When a sheet of SnO [Pmn21] (1 layer) is calculated with PBEsol+D3 (remark: doubtful: it relaxed to a cell whose proportions differ from the given one's by over 8%), the calculated smallest direct gap is 2.362 eV. In experiments on bulk SnO (P4/nmm), the smallest direct gap is 2.27 eV. When a neutral nitrogen-site vacancy in 2H-aluminium nitride (under +2.4% of biaxial strain in the (0001) plane, 48-atom cell, N-rich) is calculated with MACE-MPA-0 (machine-learned potential), the formation energy is 5.31 eV. We ran r²SCAN on a (001)-oriented surface of BRbSe3 [P21/c] (8.9 Å film) and found that its mean distance to the nearest neighbour is 2.308 Å, its distance between the film's outermost nuclei is 10.21 Å and its shortest distance between two atoms is 1.891 Å. We ran SevenNet-0 (machine-learned potential) on Mg3CoSi2O8 [Pmc21] and found that its volume is 10.8 Å³ per atom. When an antimony dopant on an arsenic site in rock-salt tin monoarsenide [Fm-3m] (12.5% Sb) is calculated with r²SCAN, the lattice constant a is 5.803 Å, the mean distance from the doped site to its 6 nearest neighbours is 2.959 Å and the change in volume per atom is 2.779 %. When a (11-20)-oriented surface of AsIn3P2 [P3m1] (10.5 Å film) is calculated with HSE03, the ionization energy is 5.38 eV. We ran r2SCAN+rVV10 on a neutral Ge-on-Sb antisite (site 1 of 2) in GeSb2S4 [R3m] (28-atom cell) and found that its calculated widest gap near the Fermi level is 0.439 eV and its calculated gap between filled and empty levels is 0.000 eV. When a (110)-oriented surface of AlPdZn [F-43m] (4.1 Å film) is calculated with GGA-PBE (remark: doubtful: it includes the strain energy of another functional's geometry), the surface energy is 1.00 J/m².